DFT results

| formula | space group | system | method | remark | DOS within ~0.4 eV of EF [states/eV per atom] |
|---|---|---|---|---|---|
| MgNiP | No. 194 | arsenic at the phosphorus position (AsP), 1 in 8 | HSE | - | 0.413 |
| Sn2Ge7C3 | No. 8 | boron at the carbon position (BC) (site 2 of 3), 1 in 9 | GGA-PBEsol | doubtful: it relaxed to a cell whose proportions differ from the given one's by over 8% | 0.089 |